First-principles data

PBEsol run on CuY3Mg3Si2 (P-62m) (remark: without LO-TO splitting) finished: maximum zone-center phonon frequency (no LO-TO splitting) = 304 cm^-1
PET-OMAD-S (machine-learned potential) run on V2Ca3O8 (C2) (remark: doubtful; without LO-TO splitting) finished: maximum zone-center phonon frequency (no LO-TO splitting) = 912 cm^-1
PET-OMat-S (machine-learned potential) run on CdMg4Se2Te3 (R3m) (remark: without LO-TO splitting) finished: maximum zone-center phonon frequency (no LO-TO splitting) = 299 cm^-1
PBEsol run on BiInCs2I6 (R3) (remark: without LO-TO splitting) finished: maximum zone-center phonon frequency (no LO-TO splitting) = 111 cm^-1